Calculated properties

CrAuO2 (R-3m) by r2SCAN => formation energy from the elements -1.59 eV per atom
Sn3CoO7 (P-1) by r2SCAN => formation energy from the elements -1.68 eV per atom
SrIrAl (P4/nmm) by r²SCAN+rVV10 => formation energy from the elements -0.61 eV per atom
LiCa7Te8F48 (R3m) by r²SCAN0 => formation energy from the elements -2.84 eV per atom